Simulation summary

crystal; case; functional; remark; infrared intensity I⊥ (per cell, field perpendicular to the surface plane) [km/mol]
hydroxylated (101) face of α-cristobalite SiO2 with 4.9 OH nm⁻² present as single silanols; band of the torsion of OH bonded to Si (one mode per cell) at the reacting site before the step O-HfI3* + H2S → O-HfI2(SH)* + HI (earlier: HfI4 binds at O-H and loses I as HI), computational cell 1.6 nm² in area; rev-vdW-DF2; not checked against measurements; 0.0
Si(100)-(2×1) with coadsorbed NH2 and H (one pair per dimer, all NH2 along one edge of the dimer row); "band of the antisymmetric deformation of CH3 bonded to N (mixed with the antisymmetric deformation of CH3 bonded to C; 6 modes per cell) at the reacting site after the step N-H* + Hf(NEtMe)4 → N-Hf(NEtMe)3* + HNEtMe, computational cell 1.2 nm² in area"; rev-vdW-DF2; "not checked against measurements; the product may have lower forms"; 4.5
amorphous InGaZnO4 surface with 6.9 OH groups per nm²; "band of the Mo-O stretch of O bonded to Ga and Mo (mixed with the Ga-O stretch of O bonded to Ga and Mo; one mode per cell) at the reacting site after the step O-H* + MoO2Cl2 → O-MoO2Cl* + HCl, computational cell 1.2 nm² in area"; r²SCAN+rVV10; "not checked against measurements; one small patch, and a learned potential made the glass; the product may have lower forms"; 9.1